Computed values

P substituting for Cu at the (211) twin boundary in θ-CuAl2, most stable site, one solute atom per 0.74 nm²; DFT (r2SCAN); minimum P-Cu distance from the solute: 2.32 angstrom; minimum P-Al distance from the solute: 2.52 angstrom; q$_{Bader}$ of the P solute: -1.77 e; P solute Voronoi volume: 13.4 Å3
orthorhombic germanium(II) selenide, Ru$_{Ge}$; r2SCAN+rVV10 (remark: this charge state isn't settled); Q$_{Bader}$(Ru), q = -2: 0.04 e
wurtzite-structure GaN with 16.7% of its cation sites occupied by B, (0001) film, -3% biaxial strain, one Ga$_{40}$B$_{8}$N$_{48}$ SQS; DFT (r2SCAN) (remark: not checked against measurements); longitudinal bulk acoustic wave velocity along the c axis, open circuit: 8.61 km s⁻¹
Ge-Sn bond-breaking step in wet etching of GeSn (modeled by the GeF$_{3}$-SnH$_{3}$ cluster) by liquid water, competing associative path, not the lowest found, 3 extra explicit waters, pure water; ωB97M-V/SMD//B3LYP-D4 (remark: this method missed its lab check); Gibbs free energy of activation ΔG‡ at 25 °C for the greatest climb from the reactants or any previously reached minimum: 176.7 kJ mol⁻¹
zb-AlN:Zr with Zr on 18.8% of cation sites and compensating cation vacancies on 6.25%, zero pressure, one Al$_{36}$Zr$_{9}$N$_{48}$ SQS; r2SCAN+rVV10 (remark: not checked against measurements); cell length a: 4.472 angstrom
elemental silicon, nearest-neighbor C$_{i}$–H$_{i}$ pair, charge 0, spin 1/2, about C1 symmetry, nucleus: Si with 4 Si at 2.36 to 2.43 Å, 5.69 Å from the atom with the most spin; PBEsol on HSE06 geometries; spin density integrated over the atom's Voronoi cell: 0.040 electrons
reaction MoCp2Cl2* + BH2* → MoCp2Cl* + BH2Cl* on Mo(110); optB88-vdW//rev-vdW-DF2 (remark: the same calculation in rev-vdW-DF2 missed its lab check; the barrier may be far too high, as the path may not begin at the reactant's lowest pose); barrier height from the separately adsorbed reactants: 1.70 eV
indium gallium zinc oxide (P2/m, #10), Sb$_{Ga}$, Ga and Zn ordered in rows, charge +2, atom: Zn with 5 O at 1.93 to 2.46 Å, 3.3 Å from the defect; PBEsol ΔSCF on r2SCAN geometries (remark: such values missed their lab check, which had only other elements); ΔE$_{B}$(Zn 2p) relative to the perfect crystal: 0.95 eV
the gas-phase dissociation i-C4H10 → iPr + CH3, parent molecule: isobutane; PBE0-D3(BJ)//ωB97X-D3(BJ) (remark: not checked against measurements); dissociation energy at 0 K: 3.55 eV
free-standing ZrO$_{2}$ slab (parent phase: polar orthorhombic Pca21, orientation: (111), cation layers: 5), polar axis along c, under -1.5% biaxial strain, 1 OH⁻ adsorbed on the positive surface and 1 H⁺ on the negative surface per 44 Å² cell; r2SCAN+rVV10 (remark: not checked against measurements); σ$_{11}$ for bulk material strained to match the film (axis 1 along the 7.07 Å in-plane cell edge, tension positive): -5.73 GPa; bulk stress σ$_{yy}$ at the same strain (y in-plane and perpendicular to the 7.07 Å cell edge, tension positive): -6.49 GPa; unsigned in-plane shear stress of the strain-matched bulk in the direction of the 7.07 Å cell edge: 0.50 GPa; surface stress along the 7.07 Å cell edge (tensile positive): 5.22 N/m; surface stress τ transverse to the 7.07 Å unit-cell edge (τ > 0 tensile): 2.77 N/m; absolute off-diagonal component of the surface stress tensor, with one axis along the 7.07 Å cell edge: 0.13 N/m
Si$_{2}$N$_{2}$O in the amorphous state, reaction Si-O + H2O → Si-OH + H-O of one molecule with one Si-O bond, at the saddle point for cleaving one typical 1.64 Å bond of a 114° Si–O–Si bridge, attacked Si center with 1 O and 3 N ligands, leaving O linked to 2 Si; r2SCAN+rVV10 (remark: a learned potential made the glass; the attacked bond doesn't fully break); imaginary frequency (rest of the glass fixed): 489 1/cm; Si–O distance (attacked atom to leaving atom): 1.90 angstrom; Si–O_mol distance at the attacked Si: 1.78 angstrom; d(O_molecule–H_transferred): 1.41 angstrom; distance of the transferred hydrogen atom from the leaving oxygen atom: 1.06 angstrom
an extra C atom in amorphous TiSi, in one cell, at the highest saddle of the easiest endless path, with nearby atoms Si 1.80, Ti 1.99, Ti 2.12, Ti 2.15 Å away, without zero-point energy; DFT (r2SCAN) (remark: not checked against measurements; for H in metallic glasses such barriers are mostly above the measured ones; a learned potential made the glass); activation energy of permeation (per atom, from diamond): 1.50 eV; E$_{a}$ for diffusion: 2.26 eV
wurtzite GaN with Y on 33.3% of the cation sites, (0001) film at -2% biaxial strain, one quasi-random Ga32Y16N48 cell; DFT (r2SCAN) (remark: not checked against measurements); static dielectric tensor component ε$_{11}$ = ε$_{22}$ at constant strain (3 ∥ c): 11.47; ε$_{∥}$(0) for E ∥ c at fixed strain: 13.74
Ru(0001), with a full layer of H in fcc hollows, C atom (in C2H2F3O2; bonded to H, 2 O and C) of reacted CF3COOH (turned into C2H2F3O2 (with H from the slab, on Ru)), coverage 0.99 per nm²; r2SCAN ΔSCF on r2SCAN+rVV10 geometries (remark: its lab check passed, but had no case like this; other products may be lower); Fermi-referenced C 1s XPS binding energy calibrated to a single measured peak: 288.00 eV
amorphous In-Zn-O with In:Zn = 1:3, Zn atom (bonded to 4 O; 3.88 Å from the defect) (the lower in coupling of 2 such) at an O vacancy (charge 0; the missing O was bonded to 1 In and 3 Zn; nearest metals Zn at 1.4 Å, Zn at 1.8 Å, In at 2.0 Å, Zn at 2.5 Å and Zn at 3.1 Å); LAK on r2SCAN geometries (remark: such values missed their lab check; a learned potential made the glass; the structure isn't a minimum in HSE06); ⁶⁷Zn quadrupolar coupling constant C_Q: -22.3 MHz
w-ZnO, (0001) film, equibiaxial strain -3% (tensile positive); r2SCAN+rVV10; cell volume normalised by the number of cation sites: 22.70 Å3; c/a ratio: 1.712; mean dimensionless internal parameter, u: 0.3638; σ$_{in}$-plane, mean (+ tensile, − compressive): -6.9 GPa